First-principles data

| Crystal | Symmetry | Case | Theory | Result |
|---|---|---|---|---|
| YAlO3 | Imma | -3% strain applied along the [100] axis | SCAN+rVV10 | E_strained − E_unstrained 11.56 meV atom⁻¹; tension-positive uniaxial stress -11.96 GPa |
| chalcostibite CuSbS2 | - | (100)-plane biaxial strain: +2.4%, cell clamped out of plane | r2SCAN meta-GGA | E_strained − E_unstrained 7.782 meV atom⁻¹; average in-plane stress (tensile positive) 2.244 GPa |
| InGa5B2Sb8 | R3m | -3% strain applied along the [11-20] axis | DFT (PBEsol) | E_strained − E_unstrained 6.534 meV atom⁻¹; tension-positive uniaxial stress -2.534 GPa |
| SrPbTeO6 | P312 | [0001], [11-20] shear strain component = +1.5% | r2SCAN meta-GGA | E_strained − E_unstrained 0.402 meV atom⁻¹; shear stress σ_s 0.558 GPa |